With LDA, we obtain for HfSeTe (P3̄m1) (remark: doubtful: it includes the strain energy of another functional's geometry) a heat of formation of -1.1 eV per atom.
Calculations on the (11-20) surface of MgBe2P2 (P-3m1) (10.9 Å film) with WC yield an EA of 3.7 eV.
Calculations on Pd-site Co (6-fold site) in palladium germanide (Pd₂Ge₃) (Pnma) (6.25% Co doping) with r2SCAN yield a cell length a of 16.75 Å, a unit-cell parameter b of 3.215 Å, a cell length c of 6.313 Å, an average distance from the dopant site to its 6 nearest neighbors of 2.380 Å and a relative change in volume per atom of -1.309 %.
With r2SCAN, we obtain for S-site Cl (site 2 of 3) in HgZn₅S₃Se₃ (Pmm2) (1-in-6 replacement) a cell length a of 3.981 Å, a unit-cell parameter b of 3.995 Å, a cell length c of 17.21 Å, an average distance from the dopant site to its 4 nearest neighbors of 2.596 Å and a relative change in volume per atom of 3.219 %.